Computed values

Calculations on SrLa2HfO6 (space group R3, #146) with MACE-MPA-0 (machine-learned potential) yield a second-order elastic constant C44 of 45.61 GPa, a VRH Poisson's ratio of 0.306, a polycrystalline longitudinal elastic wave velocity vl of 5.107 km s⁻¹, an isotropic aggregate VS of 2.698 km s⁻¹ and a ΘD (elastic) of 354.4 K.
With DFT (r2SCAN), we obtain for Cu3AgIn (space group Cm) (at 10 GPa) a mean atomic volume of 13.6 Å³/atom.
With DFT (LDA), we obtain for BaSnTeO6 (space group P-6c2, #188) a computed E_gap of 2.68 eV.
As measured, AlN (zinc blende, F-43m) at ambient pressure has a band gap of 5.34 eV (indirect). With PBE0, we obtain for aluminum nitride (space group F-43m, #216) (under 4 GPa) a computed E_gap of 5.31 eV.
Calculations on BaCa2SeO6 (space group R-3) (+2% biaxial strain in the (0001) plane) with PBE0 (remark: without LO-TO splitting) yield a maximum zone-center phonon frequency (no LO-TO splitting) of 690 1/cm.
With DFT (PBEsol), we obtain for NbAsS (space group Immm, #71) (+3% uniaxial strain parallel to [001]) a density of states N(E) averaged over approximately EF ± 0.2 eV of 0.716 states/eV per atom, a strain energy per atom of 6.994 meV atom⁻¹ and a uniaxial stress σ (positive in tension) of 4.396 GPa.
Calculations on KMg2Cd2Bi3 (space group R-3m, #166) with DFT (PBEsol) yield a second-order elastic constant C44 of 11.86 GPa, a VRH Poisson's ratio of 0.284, a polycrystalline longitudinal elastic wave velocity vl of 2.647 km s⁻¹, an isotropic aggregate VS of 1.454 km s⁻¹ and a ΘD (elastic) of 152.3 K.
With HISS, we obtain for NaInTiF6 (space group P312) a second-order elastic constant C33 of 24.20 GPa, a second-order elastic constant C44 of 6.76 GPa, a VRH Poisson's ratio of 0.353, a polycrystalline longitudinal elastic wave velocity vl of 3.210 km s⁻¹, an isotropic aggregate VS of 1.530 km s⁻¹ and a ΘD (elastic) of 195.8 K.
With HSE12s, we obtain for Sc3AlN4 (space group Pm-3m) a computed smallest valence-to-conduction band gap at the same k-point of 1.611 eV.
Calculations on CaInGeH (space group P3m1) with hybrid DFT (HSE06) yield a computed smallest valence-to-conduction band gap at the same k-point of 1.543 eV.
With hybrid DFT (HSE06), we obtain for CdZnTe2 (space group R3m) a computed E_gap of 1.65 eV.
Calculations on TiMn2S6 (space group P-3m1) with rVV10 yield a formation energy of -0.95 eV/atom.
With DFT (PBEsol), we obtain for Zr2CuAs4 (space group P-4m2, #115) ((001) in-plane biaxial strain of -0.75%) a computed E_gap of 0.00 eV.
Calculations on ZrAl3-type Pd3In (biaxially strained by +2% in the (100) plane, cell otherwise fixed) with OFR2 (remark: doubtful: the average over energy may be far from the value at the Fermi level itself, and can even change the other way) yield a density of states N(E) averaged over approximately EF ± 0.2 eV of 0.454 states/eV per atom.
Calculations on WSnS2Se2 (space group R3m, #160) with SCAN+rVV10 yield a formation energy of -0.29 eV/atom.
Calculations on CuZnAs (space group P6_3mc, #186) with HSE12s yield a G_VRH of 32.48 GPa, a VRH Young's modulus of 84.91 GPa, a second-order elastic constant C11 of 153.6 GPa, a second-order elastic constant C12 of 74.14 GPa, a second-order elastic constant C13 of 32.05 GPa and a second-order elastic constant C33 of 104.1 GPa.